AsSe3Sr (space group P2_1/c, no. 14) by r2SCAN+rVV10 → average Sr Bader charge 1.55 e, average As Bader charge 0.49 e, average Se Bader charge -0.68 e
Cl18K2Nb6Sr (space group R-3, no. 148) by hybrid DFT (HSE06) → calculated band gap Eg 1.56 eV
Cl2I4PaRb2 (space group C2/m, no. 12) by r2SCAN+rVV10 → magnetisation μ0M 0.033 T
Br8CsMnPb2 (space group P-1, no. 2) by r2SCAN+U+rVV10 → Pb 6s PDOS at EF (states/eV/Pb atom) 0.003, Pb 6p PDOS at EF (states/eV/Pb atom) 0.004, Mn 3d PDOS at EF (states/eV/Mn atom) 0.42, Br 4p PDOS at EF (states/eV/Br atom) 0.20